Task: estimate the DFT-PBE result for NaNbSe2 (P63/mmc).
Answer: formation energy per atom -1.0 eV/atom

Q: What does DFT-PBE give for rubidium perchlorate (RbClO4) (F-43m, No. 216)?
A: The formation energy per atom is -0.6 eV/atom.
In the lab, RbClO4 (Pnma) shows a formation enthalpy of -103.87 kcal/mol, or -0.75071 eV/atom (298 K).

Task: estimate the r²SCAN+rVV10 result for HfO3Sn (R3m, No. 160).
Answer: formation energy per atom -2.8 eV/atom

Q: What does DFT-r2SCAN give for CGaNbTi (R-3m, No. 166)?
A: The formation energy per atom is -0.7 eV/atom.

Task: estimate the DFT-r2SCAN result for Eu2MgSi2 (P4/mbm, No. 127).
Answer: formation energy per atom -0.5 eV/atom

Task: estimate the DFT-HSE06 result for CuLi2Se4Ta (Pma2, No. 28).
Answer: formation energy per atom -1.0 eV/atom

Q: What does r²SCAN+rVV10 give for CaI6Th2 (C2/m, No. 12)?
A: The formation energy per atom is -1.4 eV/atom.

Q: What does DFT-PBEsol give for B2Nb5P (I4/mcm, No. 140)?
A: The formation energy per atom is -0.8 eV/atom.

Q: What does r²SCAN+rVV10 give for AuLuSn (F-43m, No. 216)?
A: The formation energy per atom is -0.9 eV/atom.

Task: estimate the r²SCAN+U result for CrF6Li3 (R3, No. 146).
Answer: formation energy per atom -3.2 eV/atom

Q: What does DFT-HSE06 give for Hg3O8Re2S2 (R-3m, No. 166)?
A: The formation energy per atom is -1.1 eV/atom.

Task: estimate the DFT-r2SCAN result for potassium aurate(III) (KAuO2) (Pmmm, No. 47).
Answer: formation energy per atom -0.9 eV/atom

Q: What does HSE06+D3 give for BrClGd (R3m, No. 160)?
A: The formation energy per atom is -2.1 eV/atom.

Q: What does r²SCAN+U give for Cl6Rb2TiV (P-3m1, No. 164)?
A: The formation energy per atom is -2.0 eV/atom.

Q: What does DFT-r2SCAN give for H3NiTi (Cmcm, No. 63)?
A: The formation energy per atom is -0.4 eV/atom.

Q: What does DFT-PBE give for Ta3CoB4 (Immm)?
A: The formation energy per atom is -0.5 eV/atom.